Computed values

| crystal | symmetry | method | magnetization M [μ_B/atom] |
|---|---|---|---|
| rhombohedral ZrAl8C7 | R-3m, rhombohedral | DFT-HSE06 | 0.00 |
| cubic TaO (tantalum monoxide) | Pm-3m, cubic | DFT-PBEsol | 0.00 |
| Mg2Hf2PdCdB6 | P3m1 | DFT-r2SCAN | 0.00 |
| Rb2InAlSn4 | P21 | DFT-r2SCAN | 0.00 |
| tetragonal ZnNi2O4 | I41/a, tetragonal | r²SCAN+U | 0.29 |
| orthorhombic InCl (indium(I) chloride) | Cmcm, orthorhombic | DFT-r2SCAN | 0.00 |
| orthorhombic Mo3C2 | Fddd, orthorhombic | DFT-r2SCAN | 0.00 |
| trigonal Hf4CN3 | P-3m1, trigonal | DFT-r2SCAN | 0.00 |